DFT results

The C–B complex (C_Si–B_Si) in β-Si3N4 (charge +1, spin 1, about Cs symmetry, nucleus: N with 3 Si at 1.73 to 1.75 Å, 2.79 Å from the atom with the most spin, mean of 2 alike) was studied in DFT-HSE06, where its principal ¹⁴N hyperfine value (smallest in size) equals 0.70 MHz, its principal ¹⁴N hyperfine value (middle in size) equals 0.73 MHz, its principal ¹⁴N hyperfine value (largest in size) equals 5.76 MHz and its core-polarization part of the isotropic ¹⁴N hyperfine coupling equals -1.50 MHz.